We ran r2SCAN on the (100) surface plane of Ti4CN3 (No. 221) (outermost layer Ti2N2, subsurface Ti2CN) and found that its electron work function is 2.81 eV.

When the (101) surface plane of Ba3SnO (No. 74) (outermost layer half a layer of Ba, subsurface Ba2O2 and, on the other side, outermost layer half a layer of Ba, subsurface Ba2Sn2) is calculated with r2SCAN+rVV10, the surface energy averaged over both terminations is 0.80 J m⁻² and the azimuthally averaged mean surface stress (tensile > 0) is 0.6 N/m.

We ran r2SCAN on the (010) surface plane of La6Si7Br3 (No. 59) (outermost layer La, subsurface Br) and found that its tensile surface stress τ averaged over in-plane directions is 0.1 N/m.

We ran HSE06 on Si on Hf's site next to Ta on Hf's site in HfO2 (Pca21) (remark: some electrons of Si_Hf–Ta_Hf(-4) may be the host's own; the host may rearrange around Si_Hf–Ta_Hf(-4)) and found that its net spin moment at charge -4 is 1 μ_B.

We ran r2SCAN+rVV10 on the (011) surface plane of Ba2ZnAs2 (No. 72) (outermost layer As, subsurface Ba, from the bulk band edges) and found that its VBM depth below vacuum is 3.62 eV.

We ran r2SCAN on the (103) surface plane of TbIrGe2 (No. 71) (outermost layer TbGe2, subsurface 2 Ge) and found that its surface energy is 1.21 J m⁻².

When the (0001) surface of C18H6Ca3O12 (R-3) (ending in Ca over 3 O) is calculated with r2SCAN+rVV10, the E_SS − E_V (filled surface states) is 0.78 eV, the unoccupied surface-state position below the conduction band edge is 0.15 eV and the tensile surface stress τ averaged over in-plane directions is -1.5 N/m.

When the (101) surface plane of C9H7NaO7 (No. 2) (outermost layer O, subsurface H, from the bulk band edges) is calculated with r2SCAN+rVV10, the CBM depth below vacuum is 3.32 eV.

When Be on C's site next to Be on C's site in C (Fd-3m) is calculated with HSE06 (remark: shallow levels aren't counted), the highest charge state in which the defect is stable is 1 e and the lower limit of the stable charge-state range is -2 e.

We ran r2SCAN on the (110) surface plane of AlN (No. 225) (outermost layer half a layer of AlN, subsurface AlN) and found that its Al surface-atom displacement along the outward normal, referenced to the slab center is -0.20 Å and its N surface-atom displacement along the outward normal, referenced to the slab center is -0.05 Å.

We ran r2SCAN with HSE06 band edges on a Si_P center in BaPt2P3 (No. 14) (Wyckoff position 4e at (0.28, 0.62, 0.58)) (remark: further charges may be stable) and found that its (1−/1+) charge transition level above the VBM is 0.28 eV and its (1−/1+) charge transition level below the CBM is 0.19 eV.

When the (001) surface plane of Ba12Pd5Pt (No. 12) (outermost layer 3 Ba, subsurface Pd2Pt and, on the other side, outermost layer 3 Ba, subsurface 3 Pd) is calculated with r2SCAN+rVV10, the surface energy averaged over both terminations is 0.28 J m⁻², the energy per unit area to cleave the crystal is 34.9 meV/Å² and the azimuthally averaged mean surface stress (tensile > 0) is -0.1 N/m.